Calculated properties

formula, space group, system, theory, remark, result
Rh_i in amorphous GeS2, -, "q = +1 e, Fermi level in mid-gap, arithmetic mean over the global-minimum sites of the cells", r²SCAN+rVV10 on r²SCAN geometries, not checked against measurements; a learned potential made the glass; the guest binds to a flaw of the glass in some cells; the glass settled further in some cells, E_sol vs. bulk Rh 0.06 eV; dissolution energy with respect to a free Rh atom -5.73 eV
Mo2C, Pbcn, "In incorporated on the C sublattice, rich limits from the elemental reference phases or the onset of spontaneous vacancy formation, neglecting secondary compound phases", optB86b-vdW on r²SCAN geometries, not checked against measurements, "In impurity formation energy in the Mo-rich limit, referenced to bulk In 7.11 eV; In impurity formation energy in the C-rich limit, referenced to bulk In 7.67 eV"
Co_i in amorphous Al2SiO5, -, "q = -1 e, Fermi level in mid-gap, arithmetic mean over the global-minimum sites of the cells", r2SCAN, not checked against measurements; a learned potential made the glass, E_sol vs. bulk Co 3.73 eV; dissolution energy with respect to a free Co atom -0.89 eV
VSi2, P6222, "bound P–vacancy pair, with the vacancy on the V site,, P coordinated by 8 Si and 4 V, one Si displaced from its own site onto the V sublattice, vacancy formation energy included, P supplied by PH3 with H2 released, removed V referenced to elemental V", RPBE on rescaled r²SCAN geometries, not checked against measurements, E_sol (no ZPE) 4.13 eV; dissolution energy with r2SCAN zero-point correction 3.96 eV